Q: What does r2SCAN give for molybdenum replacing copper (Mo_{Cu}) in infinite-layer CaCuO2 (substituted fraction x = 1/8)?
A: The substitution energy is -1.11 eV.

Q: What does r2SCAN+SOC give for gold replacing silver (Au_{Ag}) in L21 ScAg2In (substituted fraction x = 1/16) (remark: doubtful: it includes the strain energy of another functional's geometry)?
A: The substitution energy is -0.81 eV.

Q: What does PBEsol give for Ni substituting for Co in SrCo2Ga3 (Cmcm) (1 in 8)?
A: The substitution energy is -0.39 eV.

Task: estimate the PBEsol result for sodium replacing calcium (Na_{Ca}) (11-fold site) in orthorhombic Ca3SiO (#74) (substituted fraction x = 1/18).
Answer: substitution energy 1.24 eV

Q: What does PBEsol give for Sr substituting for Ti (12-fold site) in Ti5Se4 (I4/m) (1 in 15)?
A: The substitution energy is 3.80 eV.

Task: estimate the r2SCAN+D3(BJ)-ATM result for niobium replacing hafnium (Nb_{Hf}) in tetragonal ordered Hf0.5Ti0.5In0.5Al0.5 (#99) (substituted fraction x = 1/8).
Answer: substitution energy 0.10 eV

Task: estimate the HSE06 result for K substituting for Rb (site 1 of 2) in Rb2Mo3As3 (P-6m2) (1 in 8).
Answer: substitution energy 0.06 eV

Task: estimate the PET-OMAD-S+D3(BJ) (machine-learned potential) result for P substituting for Te (site 1 of 5) in Cd5ZnSeTe5 (Cm) (1 in 15).
Answer: substitution energy 0.88 eV

Task: estimate the optB86b-vdW result for mercury replacing aluminum (Hg_{Al}) (site 1 of 2) in tetragonal CuAl3 (#139) (substituted fraction x = 1/24) (remark: doubtful: it includes the strain energy of another functional's geometry).
Answer: substitution energy 0.46 eV

Task: estimate the HSE06 result for indium replacing tin (In_{Sn}) in trigonal Ca3PtGa3Sn2 (#157) (substituted fraction x = 1/6).
Answer: substitution energy 0.60 eV

Q: What does LDA give for Sc substituting for Ba (10-fold site) in Ba2CdS3 (Pnma) (1 in 16) (remark: doubtful: it includes the strain energy of another functional's geometry)?
A: The substitution energy is 2.52 eV.

Q: What does r2SCAN give for antimony replacing tungsten (Sb_{W}) in cubic WAl12 (#204) (substituted fraction x = 1/4) (remark: doubtful)?
A: The substitution energy is 3.64 eV.

Q: What does LDA give for lithium replacing nickel (Li_{Ni}) in hexagonal Ni3Sn (#194) (substituted fraction x = 1/18) (remark: doubtful: it includes the strain energy of another functional's geometry)?
A: The substitution energy is -0.17 eV.

Task: estimate the PET-OMat-S (machine-learned potential) result for nickel replacing copper (Ni_{Cu}) (site 3 of 4) in tetragonal Rh2PdCu9 (#123) (substituted fraction x = 1/36).
Answer: substitution energy 0.18 eV

Q: What does PET-MAD-S 1.6 (machine-learned potential) give for antimony replacing tin (Sb_{Sn}) (site 3 of 3) in triclinic Sn3Ge4 (#2) (substituted fraction x = 1/12)?
A: The substitution energy is 0.40 eV.

Task: estimate the HSE06+D3(BJ) result for bromine replacing sulfur (Br_{S}) (site 3 of 6) in trigonal ordered SnS1.5Te0.5 (#156) (substituted fraction x = 1/18).
Answer: substitution energy 0.32 eV